First-principles data

r²SCAN run on orthorhombic WB, dilute limit of Cr doping finished: heat of solution of Cr on W's site = -0.52 eV, heat of solution of Cr on W's site at saturation = 0.08 eV, change of volume by one atom of Cr on W's site = -2.5 Å³, binding energy of Cr on W's site with a vacancy = -0.27 eV